Be2AlSbTe2 (Cc), (110) surface | r2SCAN+rVV10 | surface formation energy 0.74 J/m^2